Computed values

LAK on r²SCAN geometries predicts that an O atom (bonded to 1 In and 2 Ga; 3.87 Å from the defect) at an O vacancy holding one H (charge +1; as H on metal; the missing O was bonded to 1 In and 2 Ga; nearest metals Ga at 1.8 Å, Ga at 2.0 Å, In at 2.5 Å, In at 3.2 Å and Zn at 3.2 Å) in a-InGaZnO4 (cooling rate 270 K/ps) (remark: such values missed their lab check; a learned potential made the glass; includes a lasting rearrangement of the glass) has a quadrupole coupling C_Q of ¹⁷O of 5.99 MHz.